Simulation summary

InGaZnO4 [P2/m], Li on Zn's site next to Li on Zn's site, Ga and Zn ordered in rows, charge -1, spin 1/2, about Cs symmetry, nucleus: Li with 4 O at 1.95 to 2.01 Å, part of the defect, 2.01 Å from the atom with the most spin, mean of 2 alike / r²SCAN on HSE06 geometries / a_iso(⁷Li): -2.84 MHz / lithium-7 axial hyperfine parameter (A∥ − a_iso)/2: 2.46 MHz / quadrupole coupling constant χ(⁷Li): -0.08 MHz / Voronoi spin population of the atom: -0.005 electrons
AlMo₃ [Pm3̄n], Mn impurity, Δμ_i ≤ 0 and vacancy E_f ≥ 0 as the only bounds on the rich limits, no limits from other compounds / PBEsol on r²SCAN geometries (remark: the same calculation in r2SCAN missed its lab check; this route is in doubt) / equilibrium E_a for Mo-vacancy-assisted diffusion from the ground-state site, Mo-rich: 6.43 eV / equilibrium E_a for Mo-vacancy-assisted diffusion from the ground-state site, Al-rich: 6.01 eV
a-In-Zn-O (cation ratio In:Zn = 1:2), O atom (bonded to 2 In and 1 Zn; to 2 In and 2 Zn without the defect; 3.09 Å from the defect) at an O vacancy holding one H (charge -1; as H on metal; the missing O was bonded to 2 In and 2 Zn; nearest metals Zn at 1.9 Å, In at 2.1 Å, Zn at 2.4 Å, In at 2.5 Å and Zn at 2.9 Å) / HSE06 on r²SCAN geometries (remark: such values missed their lab check; a learned potential made the glass; it may ionize in a larger cell; metals trap two of the electrons, and in HSE06 such forms are almost never as stable as charge +1; includes a lasting rearrangement of the glass; the sign means little, as η is near 1) / C_Q (e²qQ/h) of ¹⁷O: -3.14 MHz
gaseous InMe(hfac), name: (hexafluoroacetylacetonato)(methyl)indium / binary-encounter-Bethe (BEB) theory on G0W0 levels//ωB97X-D3(BJ) (remark: not checked against measurements) / electron collisional ionisation rate coefficient in a Maxwellian plasma with kT_e = 2 eV: 4.8e-16 m³/s / electron collisional ionisation rate coefficient in a Maxwellian plasma with kT_e = 3 eV: 3.5e-15 m³/s / electron collisional ionisation rate coefficient in a Maxwellian plasma with kT_e = 5 eV: 2.3e-14 m³/s / electron collisional ionisation rate coefficient in a Maxwellian plasma with kT_e = 10 eV: 1.4e-13 m³/s
AlSb (F-43m) at 6.25% Be occupancy of the Al site (1.1×10²¹ Be atoms per cm³), without spin-orbit coupling, r2SCAN+rVV10 cell size and shape kept as before doping, periodically spaced neutral dopants / TASK on r²SCAN geometries (remark: not checked against measurements) / number of mobile holes per impurity atom: 1
elementary step BBr₃* + * → BBr₂* + Br* on W(110) / harmonic transition-state theory on r²SCAN+rVV10//rev-vdW-DF2 (remark: the same calculation in rev-vdW-DF2 missed its lab check on barriers; the saddle is mainly another motion than the bond's breaking) / common logarithm of the rate constant of the back reaction in s⁻¹ per site, at 300 °C and unit coverages: -18.3
Ir segregated at the Σ9 (114)[11̄0] symmetric tilt grain boundary in bcc Mo, area per solute atom of 0.84 nm² / r2SCAN (remark: only its sign was checked against measurements) / solute-induced change in the work of separation per solute atom in the Rice-Wang model, lowest-energy site on either fracture surface (negative = embrittling): 0.27 eV / Δ(2γ_int), solute at its most stable site on either fracture surface: 0.05 J/m2
OH-terminated α-cristobalite SiO₂(101) with 4.9 single Si-OH groups per nm², band of the torsion of OH bonded to Si (one mode per cell) at the reacting site before the step O-HfCl3* + iPrOH → O-HfCl2(OiPr)* + HCl (earlier: HfCl4 binds at O-H and loses Cl as HCl), 1.6 nm² supercell / rev-vdW-DF2 (remark: such values missed their lab check in r2SCAN+rVV10) / harmonic normal-mode frequency: 501 cm^-1
surface reaction SiH₂I₂_ad → SiHI₂_ad + H_ad on Si-terminated TaSi₂(101̄2) in the presence of 7.9 coadsorbed Br per nm², 1.53 nm² surface supercell / RPBE//rev-vdW-DF2 (remark: the layer has a lower arrangement that the search missed; the surface itself rearranges; the layer rearranges into a higher form than its reference, and a lower one may exist; may include a further rebuilding of the surface; the barrier may be far too high, as the top wasn't joined to the reactant; no saddle, as the path falls straight to the products) / E_max of the proposed path vs. gas-phase reactant: 3.67 eV
amorphous HfO2 with 6.7 OH per nm², then modified (OH replaced by F: 3.3 per nm²), recoil ejection of HfF2 from the surface, kick along the outward normal to the group HfF2 as a whole with ligands that it shared with its neighbours, which has 4 Hf-O and 1 F-Hf bonds to the surface and whose Hf lies 1.91 Å below the highest atom, 1.19 nm² cell at 0 K, one trajectory after a recoil of 13.9 eV, the departing fragment being the kicked atoms with any ligands that hung on them, less any that have broken away / r²SCAN molecular dynamics (remark: may be off, as the trajectory didn't conserve energy well; a learned potential made the glass) / μ of the departing fragment within its integration spheres at 14.8 fs: 0.00 μB / μ of the departing fragment within its integration spheres at 31.3 fs: 0.00 μB / μ of the departing fragment within its integration spheres at 50.8 fs: 0.00 μB / μ of the departing fragment within its integration spheres at 74.8 fs: 0.00 μB / μ of the departing fragment within its integration spheres at 110.8 fs: 0.00 μB / μ of the departing fragment within its integration spheres at 175.3 fs: 0.00 μB
a single Cu adatom on Au(111) under 1.5% of biaxial tension / transition-state theory on PBEsol with r²SCAN+rVV10's prefactor (remark: not checked against measurements; the prefactor is assumed, and may be tenfold off) / adatom-surface atom exchange rate per path at 25 °C: 0.026 s⁻¹ / adatom-surface atom exchange rate per path at 100 °C: 17 s⁻¹ / adatom-surface atom exchange rate per path at 250 °C: 28000 s⁻¹ / adatom-surface atom exchange rate per path at 400 °C: 1.7e+06 s⁻¹
monoclinic zirconia [P2₁/c], nitrogen–germanium complex (NO–GeZr), charge +4, at a 3-fold site of O, C1 symmetry, local vibrational mode: the highest of 2, mainly a stretch of O-N / r2SCAN / fraction of the mode's kinetic energy localized on the defect's N atom: 0.56 / fractional contribution to the kinetic energy of the mode from one oxygen atom located 1.29 Å from the defect nitrogen: 0.39 / fractional contribution to the kinetic energy of the mode from one oxygen atom located 1.35 Å from the defect nitrogen: 0.04
amorphous MgSiO3, one Ar atom / transition-state theory on rev-vdW-DF2 on r²SCAN+rVV10 geometries (remark: not checked against measurements; a learned potential made the glass; uncertain by an order of magnitude or more; a real film may be far more permeable; in some cells a lower path may be missing, or one of the path's saddles is unconfirmed, so the barrier may be too low) / median log10 gas permeability over 5 cells (mol·m⁻¹·s⁻¹·Pa⁻¹, dilute limit, 25 °C): -74.9 / median log10 gas permeability over 5 cells (mol·m⁻¹·s⁻¹·Pa⁻¹, dilute limit, 200 °C): -52.5 / median log10 gas permeability over 5 cells (mol·m⁻¹·s⁻¹·Pa⁻¹, dilute limit, 400 °C): -41.2 / median log10 gas permeability over 5 cells (mol·m⁻¹·s⁻¹·Pa⁻¹, dilute limit, 900 °C): -29.7
Ge(001) 2×1 surface without co-adsorbates, reaction CH2* → CH* + H* (decomposition of an adsorbed fragment; the group's H moves to a surface Ge atom that is two bonds from its site) bridging the two atoms of one dimer (Ge and Ge), surface cell area 2.56 nm² / r²SCAN+rVV10 (remark: other bonds change too; the surface rearranged as it relaxed) / zero-point correction to the activation barrier, from the start of the path: -0.18 eV
initially bare TiN(100), then modified (N replaced by 2 O: 2.8 per nm²), recoil ejection of TiO3 from the surface, kick along the outward normal to the group TiO3 as a whole with ligands that it shared with its neighbours, which has 3 Ti-N and 8 O-Ti bonds to the surface and whose Ti lies 1.64 Å below the highest atom, 0.71 nm² cell at 0 K / r²SCAN molecular dynamics (remark: not checked against measurements; the threshold for a recoil of one of its atoms alone could be quite different) / recoil energy threshold: 19.0 eV / ratio of the threshold recoil energy T_th to the fixed-atom removal energy E_rem: 1.18
wurtzite aluminum nitride [P6₃mc], rhenium substituting for aluminum (ReAl), charge -1, spin 5/2, about C3v symmetry, nucleus: Al with 4 N at 1.88 to 1.90 Å, 5.3 Å from the atom with the most spin, mean of 6 alike / HSE06 (remark: the isotropic part lacks core polarization) / isotropic hyperfine parameter a for ²⁷Al: 1.42 MHz / ²⁷Al dipolar hyperfine coupling b (A_∥ = a_iso + 2b): 0.19 MHz
amorphous SiO₂ with an orthorhombic Hf₀.₅Zr₀.₅O₂(100) overlayer, Hf atom (bonded to 6 O at 2.00 to 2.19 Å; 2.4 Å from the defect's centre; 3.4 Å into the orthorhombic Hf0.5Zr0.5O2 from the interface) at an O vacancy (charge +2; 4.5 Å into the orthorhombic Hf0.5Zr0.5O2 from the interface) in a stack / HSE06 ΔSCF (remark: atoms' shifts narrowly missed their lab check; one small model of the interface; the alloy is an ordered stand-in; the frozen core made Hf's shifts 21% too large in test molecules) / Hf 4f core-level shift vs. the average line in pristine orthorhombic Hf₀.₅Zr₀.₅O₂: 0.19 eV
reaction Al(N(CH3)2)2(MeCp)* → Al(N(CH3)2)2* + (MeCp)* on Al-terminated D023-ZrAl3(110) / optB88-vdW//rev-vdW-DF2 (remark: this method puts whole depositions too far uphill) / ΔE of reaction with adsorbates at infinite separation: -0.19 eV
polar orthorhombic HfO₂ (space group 29) with cation-site Ba at 6.25% and compensating O vacancies on 3.12% of the O sublattice, single-domain (001) epitaxial film at -2% in-plane biaxial strain, single Hf₃₀Ba₂O₆₂ SQS, 1 ∥ long axis, 3 ∥ polarization defined relative to the fluorite phase / r2SCAN (remark: not checked against measurements) / piezoelectric strain coefficient d33,f of a clamped thin film, normal to the film plane: -2.10 pm/V
MoO2Br2 adsorbed on Si-terminated tetragonal MoSi2(112) precovered with 6.5 CH3 per nm², 1.24 nm² cell / rev-vdW-DF2 (remark: the surface itself rearranges; the layer rearranges into a higher form than its reference, and a lower one may exist; it may split as it lands; the layer has a lower arrangement that the search missed; may include a further rebuilding of the surface) / longest Mo-O bond length in the adsorbate: 2.24 Å
monoclinic HfO₂(010) sandwiched between W(110) electrodes with 5.6 additional O atoms/nm², Hf atom (bonded to 8 O at 2.01 to 2.36 Å; bonded to the added O; 3.1 Å into the monoclinic HfO2(010) from the electrode's outer plane) at interstitial O (1.3 Å outside the electrode's outer plane) in a stack / PBEsol ΔSCF on r²SCAN geometries (remark: atoms' shifts narrowly missed their lab check; one small model of the interface; a final state screened by an electron from the metal, up to 1 eV under the poorly screened one; the frozen core made Hf's shifts 21% too large in test molecules) / Hf 4f core-level shift (CLS) referenced to the same atom in the defect-free cell: 0.54 eV / initial-state component of the Hf 4f CLS vs. the same atom in the defect-free cell: 0.47 eV / Hf 4f ΔBE, final-state part (with defect minus without, same atom): 0.07 eV
S on N's site with added H near the interface of Al2O3 on GaN(0001), 4.1 Å inside GaN from interface 1, Al₂O₃/GaN on the (0001) Ga face / TASK (remark: one site in one model; shallow levels aren't counted; its depth differs with its charge) / stable charge state at the VBM of GaN: 2 e / lowest-energy charge state with the Fermi level at the GaN CBM: 0.00 e
breaking of the In-N bond in a cluster model of InN, InCl₂(H₂O)-NHIn(OH)₂(H₂O), on reaction with H₃PO₄ in the aqueous phase, extra explicit waters: 3, etchant: 1 M, path: new group binds to the metal first / ωB97M-V/SMD//B3LYP-D4 (remark: this method missed its lab check; includes the metal's uptake of water; the metal may hold too few waters; forms with a further bridge, which can be much lower, were left out) / ΔG of the product complex vs. separated reactants (25 °C): -93.4 kJ/mol
amorphous oxide with a metal composition of In:Ga:Zn = 2:1:2, O atom (bonded to 1 In and 3 Zn; 3.34 Å from the defect) at interstitial H (charge +1; as a hydroxyl; nearest metals Zn at 2.5 Å, Zn at 2.6 Å, In at 2.8 Å, In at 2.8 Å and In at 3.2 Å) / HSE06 on r²SCAN geometries (remark: such values missed their lab check; a learned potential made the glass; includes a lasting rearrangement of the glass) / C_Q (e²qQ/h) of ¹⁷O: -3.06 MHz
wurtzite AlN co-doped with Mg (8.33% of cation sites) and Hf (8.33% of cation sites), (0001) film, +3% biaxial strain, Al₄₀Mg₄Hf₄N₄₈ SQS cell, homogeneous polarization switching via the h-BN-like structure / r²SCAN+rVV10 (remark: not checked against measurements) / polarization switching barrier: 132.9 meV per formula unit / end-point energy difference of the switching path (final minus initial) at fixed dopant arrangement: 0.2 meV per formula unit / spontaneous polarization P_s (half the switched charge along c): 107.2 μC/cm2
bare Pd(111) surface, surface Pd atom (bonded to 9 Pd, and to O of the adsorbate; 0.1 Å above the adsorbate-free surface's top heavy atom) beside intact adsorbed EtOH, coverage = 0.95/nm2 / PBEsol ΔSCF on r²SCAN+rVV10 geometries / Pd 3d5/2 core-level binding energy relative to E_F (calibrated against one experimental peak): 334.94 eV / ΔBE(Pd 3d5/2) vs. the substrate peak: -0.15 eV
a-In-Ga-O (cation ratio In:Ga = 2:1), O atom (bonded to 2 In and 1 Ga; 3.12 Å from the defect) at interstitial H (charge -1; as H on metal; nearest metals In at 1.9 Å, In at 2.3 Å, Ga at 3.0 Å, Ga at 3.1 Å and In at 3.2 Å) / r2SCAN (remark: such values missed their lab check; a learned potential made the glass; usually not the lowest form at this charge) / C_Q (e²qQ/h) of ¹⁷O: 4.94 MHz / electric field gradient asymmetry parameter: 0.49
reaction AlH3(N(CH3)3)* → AlH2(N(CH3)3)* + H* on Rh(111) precovered with 1.3 hfac per nm², 1.57 nm² cell, hfac: hexafluoroacetylacetonate / optB88-vdW//rev-vdW-DF2 (remark: the same calculation in rev-vdW-DF2 missed its lab check on clean surfaces' barriers; the clean surface's value is doubtful; the clean surface's cell may differ in width) / ΔΔE_TS (covered − clean, each vs. gas phase): -0.71 eV
amorphous In-Ga-Zn oxide (In:Ga:Zn = 1:4:1), O atom (bonded to 2 Ga and 2 Zn at 1.86 to 2.29 Å), defect-free, quenched sample 6 / r2SCAN (remark: such values missed their lab check; a learned potential made the glass; the sign means little, as η is near 1) / C_Q (e²qQ/h) of ¹⁷O: -3.27 MHz / electric field gradient asymmetry parameter: 0.93
formation of [Hf(C₄H₄O₅)(H₂O)₅]²⁺ from [Hf(OH)₂(H₂O)₆]²⁺ and C₄H₆O₅ with release of 3 H₂O in aqueous solution, ligand, in any protonation state: L-malate / ωB97M-V/SMD//B3LYP-D4 with 12 explicit outer waters (remark: not checked against measurements, and ωB97M-V/SMD's mean absolute error on binding constants is 2.5 log units) / base-10 logarithm of the equilibrium constant at 25 °C: 5.6 / standard Gibbs energy of reaction (Δ_rG°) at 25 °C: -32.0 kJ/mol
2H-molybdenum disulfide [P6₃/mmc], hydrogen interstitial (Hᵢ), total spin moment of 1 μB in the 0 charge state and 0 μB in the -1 charge state / DD-r²SCAN (remark: such values missed their lab check) / luminescence band width at 0 K for capture of a hole by the defect with charge -1: 0.10 eV
bulk solid Y₂O₃ [Ia-3], etch reaction 1/2 Y2O3(s) + 3 CH3OH(g) → Y(OCH3)3(g) + 1.5 H2O(g) / RPBE//r²SCAN+rVV10 (remark: only r2SCAN+rVV10 has a lab check's verdict) / overall reaction energy, normalized per atom removed: 1.82 eV